Calculated properties

Crystal, Symmetry, Functional, Result
Rb2PuI4Cl2, C2/m, r²SCAN+U, mean energy of the filled iodine 5p states measured from the valence band edge -1.10 eV; chlorine 3p occupation number per atom 5.4; mean energy of the filled chlorine 3p states measured from the valence band edge -2.28 eV
Tl2BaI4, Cmmm, r²SCAN+rVV10, mean energy of the filled iodine 5p states measured from the valence band edge -1.81 eV
RbAcHgSe3, P21/m, r²SCAN+rVV10, mean energy of the filled actinium 5f states measured from the valence band edge -2.14 eV; selenium 4p occupation number per atom 4.8; mean energy of the filled selenium 4p states measured from the valence band edge -1.44 eV
K2CrNp2S6, C2/m, r²SCAN+rVV10, mean energy of the filled neptunium 5f states measured from the valence band edge -0.96 eV; sulfur 3p occupation number per atom 4.7; mean energy of the filled sulfur 3p states measured from the valence band edge -3.08 eV